{"formula": "dissociation of adsorbed MoOCl₄ into adsorbed MoOCl₃ and Cl on C₂H₅-precovered Mo(110) (3.6 C₂H₅ per nm²)", "case": "1.12 nm² surface supercell", "xc": "r2SCAN+rVV10//rev-vdW-DF2", "remark": "the same calculation in rev-vdW-DF2 missed its lab check on clean surfaces' barriers; the layer rearranges into a higher form than its reference, and a lower one may exist", "apparent activation barrier, referenced to the gas-phase reactant [eV]": -6.05}
{"formula": "decomposition of adsorbed Ru(CO)₅ to adsorbed Ru(CO)₄ and adsorbed CO on the Ru(0001) surface", "xc": "optB88-vdW//rev-vdW-DF2", "remark": "the same calculation in rev-vdW-DF2 missed its lab check; it probably has a faster way to split; a reactant or product has no intact minimum", "apparent activation barrier, referenced to the gas-phase reactant [eV]": -4.31}
{"formula": "dissociation of adsorbed SiCl₄ into adsorbed SiCl₃ and Cl on N-covered, Si-terminated tetragonal MoSi₂(112) (7.3 N nm⁻²)", "case": "1.24 nm² surface supercell", "xc": "optB88-vdW//rev-vdW-DF2", "remark": "the same calculation in rev-vdW-DF2 missed its lab check on clean surfaces' barriers; the layer has a lower arrangement that the search missed; the surface itself rearranges; may include a further rebuilding of the surface", "apparent activation barrier, referenced to the gas-phase reactant [eV]": 0.06, "change in transition-state energy from the clean surface, with both energies relative to the gas [eV]": -0.30}
{"formula": "dissociation of adsorbed CH₃CH₂OH into adsorbed CH₂CH₂OH and H on CO-precovered Rh(111) (9.9 CO per nm²)", "case": "1.01 nm² surface supercell", "xc": "rev-vdW-DF2", "remark": "this method missed its lab check on clean surfaces' barriers; any barrier to entering the layer is left out", "apparent activation barrier, referenced to the gas-phase reactant [eV]": 0.15}
{"formula": "reaction Cu(hfac)2* → Cu(hfac)* + hfac* on Al-terminated θ-CuAl2(001) precovered with 2.7 C2H5 per nm²", "case": "1.83 nm² cell, hfac: hexafluoroacetylacetonate", "xc": "RPBE//rev-vdW-DF2", "remark": "the surface itself rearranges; DFT didn't follow the whole path", "apparent activation barrier, referenced to the gas-phase reactant [eV]": -1.32}
{"formula": "reaction Ir(EtCp)(cod)* → Ir(cyclo[CCH2CH2CHCHCH2CH2CH])(EtCp)* + H* on Ir(111) precovered with 3.7 NH per nm²", "case": "1.61 nm² cell, cod: 1,5-cyclooctadiene", "xc": "r2SCAN+rVV10//rev-vdW-DF2", "remark": "the same calculation in rev-vdW-DF2 missed its lab check on clean surfaces' barriers; the search may have missed a lower arrangement of the layer; any barrier to entering the layer is left out", "apparent activation barrier, referenced to the gas-phase reactant [eV]": -0.87}
{"formula": "SiCl₂I₂* dissociation to SiCl₂I* and I* on C54-phase TiSi₂(131) with mixed Si/Ti termination (indexed with a < b < c)", "xc": "RPBE//rev-vdW-DF2", "remark": "it probably has a faster way to split", "apparent activation barrier, referenced to the gas-phase reactant [eV]": -1.00}